Simulation summary

Task: estimate the LAK + Landauer transport result for Si segregated to the Σ3 (112)[1-10] coherent twin STGB in body-centred cubic Mo (substitutional at Mo site, 8.22 solute atoms/nm²) (remark: the same calculation in r2SCAN missed its lab check on pure metals' clean boundaries; may not be converged).
Answer: specific resistance added to the clean boundary's 0.702 fΩ m², specific resistance 1.38 fΩ m², mean electron reflection probability 61.4 % and Landauer conductance per area 0.4453 ×10¹⁵ S/m²

Q: What does LDA + Landauer transport give for Co at a (10-12)[1-210] STGB in hcp Ru (substitutional at Ru site, 1.46 solute atoms/nm²) (remark: the same calculation in r2SCAN missed its lab check on pure metals' clean boundaries; what a magnetic solute adds depends strongly on the functional; the functionals differ on the solute's moment; may not be converged; its magnetic state is unsure)?
A: The specific resistance added to the clean boundary's is -0.016 fΩ m², the specific resistance is 0.523 fΩ m², the mean electron reflection probability is 47.7 % and the Landauer conductance per area is 0.9110 ×10¹⁵ S/m².

Q: What does PBEsol + Landauer transport give for P at the Σ5 (310)[001] symmetric tilt grain boundary in fcc Cu (substitutional at Cu site, 1.24 solute atoms/nm²) (remark: the same calculation in r2SCAN missed its lab check on pure metals' clean boundaries; may not be converged)?
A: The specific resistance added to the clean boundary's is 0.091 fΩ m², the specific resistance is 0.242 fΩ m², the mean electron reflection probability is 21.8 % and the Landauer conductance per area is 0.8986 ×10¹⁵ S/m².